First-principles data

| crystal | space group | case | theory | remark | result |
|---|---|---|---|---|---|
| AlMo$_{2}$Ti$_{3}$ | P4/mmm | - | DFT (r2SCAN) | - | near-Fermi-level density of states (DOS, window half-width ≈ 0.4 eV) 0.973 states/eV per atom |
| Bi$_{2}$BaO$_{6}$ | P$\bar{3}$1m | (11$\bar{2}$0)-oriented surface, 11.2-Å-thick slab | DFT (PBEsol) | - | E$_{surf}$ 0.88 J/m² |
| SnPb$_{5}$S$_{3}$Se$_{3}$ | Pmm2 | N$_\text{S}$ defect (site 1 of 3), substituted fraction x = 1/12 | hybrid DFT (HSE06) | doubtful | ΔE$_{sub}$ 4.04 eV |
| MnIn2HfO6 | R3 | neutral Hf-on-Mn antisite, 40-atom cell | MVS | - | calculated largest eigenvalue gap in the neighborhood of the Fermi level 1.064 eV; calculated highest occupied to lowest unoccupied eigenvalue gap 1.064 eV |
| H$_{2}$CuSeO$_{5}$ | P$\bar{1}$ | S$_\text{O}$ defect (site 5 of 5), substituted fraction x = 1/20 | SCAN+rVV10 | - | net spin magnetic moment per cell 4 μ_B; maximum spin magnetic moment on a single atom 0.737 μ_B |
| 6H-Ta$_{2}$Ba$_{4}$O$_{9}$ | P6$_{3}$/m | Si$_\text{O}$ defect (5-fold site), substituted fraction x = 1/18 | HISS+SOC | - | calculated largest eigenvalue gap in the neighborhood of the Fermi level 2.695 eV; calculated highest occupied to lowest unoccupied eigenvalue gap 1.777 eV |
| L12 Cu$_{3}$Au | Pm$\bar{3}$m | In$_\text{Cu}$ defect, 8.33% In doping | DFT (r2SCAN) | - | average distance from the impurity site to the 12 nearest atoms 2.747 Å; relative change in volume per atom 4.847 % |
| UOSe (uranium oxyselenide) | P4/nmm | - | LDA+U+SOC | doubtful | near-Fermi-level density of states (DOS, window half-width ≈ 0.4 eV) 0.040 states/eV per atom |
| K3NbSe2Te2 | Fmm2 | (110) surface, 20.2 Å film | optPBE-vdW | - | calculated min. direct gap 1.369 eV |
| YRh2B2C | I4/mmm | (100) surface, 7.5 Å film | hybrid DFT (HSE06) | doubtful: it includes the strain energy of another functional's geometry | E$_{surf}$ 1.98 J/m² |
| Ti2NiPtGe2 | P-4m2 | - | vdW-DF3-opt2 | - | B$_{0}$ 156 GPa |
| Sc$_{5}$S$_{6}$ | C2/m | Y$_\text{Sc}$ defect (site 3 of 3), substituted fraction x = 1/15 | DFT (r2SCAN) | - | lattice constant a 6.384 Å; unit-cell edge length b 11.04 Å; cell parameter along the c axis 6.400 Å; average distance from the impurity site to the 6 nearest atoms 2.672 Å; relative change in volume per atom 1.548 % |
| Sr4Cu3Ga | Pmm2 | neutral Sr vacancy (next to 7 Cu and 6 Sr), 32-atom cell, from the pure elements | DFT (PBEsol) | - | formation energy E$_{f}$ 1.77 eV |
| PdRh$_{3}$Ba$_{2}$Sb$_{4}$ | P$\bar{4}$m2 | Vac$_\text{Sb}$[0] defect (site 3 of 3), relative to the pure elements, supercell of 30 atoms | DFT (r2SCAN) | - | formation energy E$_{f}$ 2.47 eV |
| In$_{2}$STe$_{2}$ | Cm | S$_\text{Te}$[0] defect, relative to the pure elements, supercell of 35 atoms | hybrid DFT (HSE06) | - | formation energy E$_{f}$ -0.27 eV |
| Ga$_{5}$InSb$_{6}$ | P2 | Ti$_\text{Ga}$ defect (site 2 of 3), substituted fraction x = 1/10 | hybrid DFT (HSE06) | doubtful: it includes the strain energy of another functional's geometry | ΔE$_{sub}$ 0.72 eV |